Calculated properties

Fe₃Ni₂ (P4/mmm) was studied in PBEsol, where its DOS within ~0.2 eV of EF equals 0.696 states/eV per atom, its spin polarization ratio near the Fermi energy equals -13.68 % and its largest local magnetic moment (spin contribution) equals 2.478 μB. Measurements on Fe0.6Ni0.4 (alloy, Fm-3m) find an ordered moment of 2.44 μB (polycrystal, for Fe, 298 K, disordered, neutron scattering).
Within PBEsol, ordered Ni₂Ge₀.₅Si₀.₅ (P6̄m2) is found to have a DOS within ~0.2 eV of EF of 0.566 states/eV per atom.